ωB97M-V//ωB97X-D3(BJ) gives the gas-phase dissociation nOctSH → CH3CH2CH2CH2CH2CH2CH2 + CH2SH (parent molecule: 1-octanethiol) (remark: not checked against measurements) a bond dissociation energy (BDE) at 0 K of 3.52 eV.
ωB97M-V//ωB97X-D3(BJ) gives the gas-phase dissociation RhBr(CO) → Rh(CO) + Br (remark: not checked against measurements) a bond dissociation energy (BDE) at 0 K of 2.69 eV.